With PBEsol, we obtain for the (10-10) NiAs-type CrSb surface (10.4 Å thick) a magnetic moment of 1.49 μB per atom. Calculations on Na2Se2S [Cmc21, orthorhombic] with r²SCAN+rVV10 yield a formation energy of -0.79 eV atom⁻¹. With vdW-DF-C09, we obtain for a W atom occupying a Zr lattice site (W_Zr) in ordered Zr0.5Ti0.5H2 [C2/m, monoclinic] (1 in every 4 substituted) (remark: doubtful: it includes the strain energy of another functional's geometry) a ΔE_sub of 2.52 eV. With PBE, we obtain for a neutral vacant Si site (Va_Si) in γ-Mg2SiO4 (periodic cell with 56 atoms) an average nearest-neighbor outward relaxation at the defect site of 0.341 Å and a largest atomic shift in the host crystal of 0.341 Å. With LDA, we obtain for B2 AgSc [Pm-3m, cubic] a DOS near E_F (about ±0.4 eV) of 0.945 states/eV per atom. Calculations on a neutral vacant Mn site (Va_Mn) in VMnO4 [Cmmm, orthorhombic] (periodic cell with 24 atoms) with PBEsol yield a DOS near E_F (about ±0.4 eV) of 0.221 states/eV per atom, a spin polarization around the Fermi energy of 59.58 %, a M_tot per cell of 8.999 Bohr magnetons and a largest atomic spin magnetic moment of 2.330 Bohr magnetons. Calculations on a Ge atom occupying a Ga lattice site (Ge_Ga) in ordered Al0.75Ga0.25P [P-43m, cubic] (1 in every 4 substituted) with LDA (remark: doubtful) yield a M_tot per cell of 0.000 Bohr magnetons and a largest atomic spin magnetic moment of 0.000 Bohr magnetons. With PET-OMat-S (machine-learned potential), we obtain for rock-salt NiH a cell volume per atom of 6.4 Å³ per atom.